First-principles data

- La2CCl (R-3m), neutral Cl vacancy, 28-atom cell: optB88-vdW density of states within about 0.4 eV of the Fermi level 0.437 states/eV per atom
- YF, two-dimensional (2D) nanosheet: PBEsol (remark: doubtful) density of states within about 0.4 eV of the Fermi level 1.084 states/eV per atom
- TaW2N3 (P-6m2, #187), neutral nitrogen vacancy defect (next to 3 Ta and 3 W), 24-atom simulation cell: PBE density of states within about 0.4 eV of the Fermi level 0.391 states/eV per atom
- NdLaTe6, two-dimensional (2D) nanosheet: PBEsol density of states within about 0.4 eV of the Fermi level 0.939 states/eV per atom, spin polarisation near the Fermi level 61.71 %, largest spin moment on one atom 3.147 μB
- TaMoS2Se2 (P-6m2, #187): PBE+rVV10L (remark: doubtful) density of states within about 0.4 eV of the Fermi level 0.400 states/eV per atom
- ordered Ta0.5Nb0.5C (P-6m2, #187): PW91 density of states within about 0.4 eV of the Fermi level 0.383 states/eV per atom
- C15 YIr2, neutral iridium vacancy defect, 24-atom simulation cell: LDA (VWN) density of states within about 0.4 eV of the Fermi level 0.736 states/eV per atom
- MoSiC2 (P6_3mc, #186): r2SCAN (remark: doubtful: the average over energy may be far from the value at the Fermi level itself, and can even change the other way) density of states within about 0.4 eV of the Fermi level 0.419 states/eV per atom
- Mo3ReS8 (Pmm2, #25), neutral sulfur vacancy defect (site 4 of 4), 24-atom simulation cell: TPSS density of states within about 0.4 eV of the Fermi level 0.215 states/eV per atom
- body-centered cubic W, substitutional titanium, 1 in every 32 substituted: r2SCAN density of states within about 0.4 eV of the Fermi level 0.388 states/eV per atom
- shandite-type Co3In2S2: PBE (remark: doubtful) density of states within about 0.4 eV of the Fermi level 0.723 states/eV per atom
- HfTa4C5 (C2/m, #12), phosphorus-on-carbon substitution (next to 6 Ta), 1 in every 15 substituted: r2SCAN+rVV10 density of states within about 0.4 eV of the Fermi level 0.277 states/eV per atom
- Zn4ZrSb2As2 (P4/mmm, #123), hafnium-on-zirconium substitution, 1 in every 4 substituted: PBEsol density of states within about 0.4 eV of the Fermi level 0.293 states/eV per atom
- Li2FeNiO4 (I-4m2), neutral Ni-on-Fe antisite, 32-atom cell: PBEsol density of states within about 0.4 eV of the Fermi level 0.493 states/eV per atom, spin polarisation near the Fermi level -31.58 %, net spin moment of the cell 9.012 μB, largest spin moment on one atom 2.806 μB
- NbMoGe4 (Pmc2_1, #26): LDA density of states within about 0.4 eV of the Fermi level 0.374 states/eV per atom
- MoVS3Se (P3m1, #156): vdW-DF density of states within about 0.4 eV of the Fermi level 0.245 states/eV per atom, spin polarisation near the Fermi level -18.19 %, largest spin moment on one atom 0.813 μB